Computed values

At the rev-vdW-DF2//r2SCAN+rVV10 level, the reaction O-H* + WF6 → O-WF5* + HF on a-SiO$_2$ with an OH site density of 4.1 sites/nm² (1.45 nm² supercell) (remark: r2SCAN+rVV10 missed its lab check on barriers; one patch of a glass that a learned potential made; the slab has a lower form) shows an activation barrier relative to the adsorbed state of 0.63 eV and a ΔE‡ relative to the separated reactants of 0.20 eV. According to r2SCAN+rVV10, the reaction GaCl3(g) → GaCl2* + Cl* (dissociative adsorption; the two halves go to the two atoms of one dimer) at whichever two nearby dimer atoms give the lowest path (bare Si and bare Si) on unpassivated, adsorbate-free Si(001) surface, 2×1 (2.36 nm² surface cell) (remark: this method missed its lab check on barriers; a lower path may exist; no saddle was found) has a ΔE‡ (from the start of the path) of 0.00 eV. At the rev-vdW-DF2//r2SCAN+rVV10 level, the reaction SiH2Cl2(g) → SiH2Cl* + Cl* (dissociative adsorption) at two bonded surface atoms (bare Ge and bare Ge) on otherwise H-covered Si(110) (1.25 nm² cell) (remark: r2SCAN+rVV10 missed its lab check on barriers) shows an E$_a$ from the adsorbed state of 0.45 eV, a ΔE$_{TS}$ with reactants at infinite separation as reference of 0.10 eV, an activation energy of the reverse reaction of 1.48 eV and an energetic span δE, max(E$_j$ − E$_i$) with state j after state i of 0.45 eV. At the RPBE//r2SCAN+rVV10 level, the etch step (*N)2SiF2 + HF(g) + NH3(g) → (*N)SiF3 + *NH + NH3(g) (HF breaking the Si-N back bond, with NH3 as the proton's relay; once the site has reacted with 1 HF) on amorphous Si$_3$N$_4$ surface bearing 4.3 fluorine atoms and 4.3 NH groups per square nanometer (site: Si, initial bonds: F 1.58 Å, F 1.58 Å, N 1.72 Å, N 1.74 Å, bond broken: 1.72 Å, cell area: 1.16 nm²) (remark: r2SCAN+rVV10 missed its lab check on barriers; a higher saddle may lie on the way; a lower adsorbed state, with the proton already passed, may exist; its edge-sharing tetrahedra may be unusually reactive; one patch of a glass that a learned potential made; one site of one small amorphous model; the surface is metastable, as it has a lower form) shows an E$_a$ (from the adsorbed state) of 0.96 eV.